Calculations on Cu2Eu2CaO6 (space group C2/c) with r2SCAN+U yield a formation energy per atom of -2.33 eV/atom.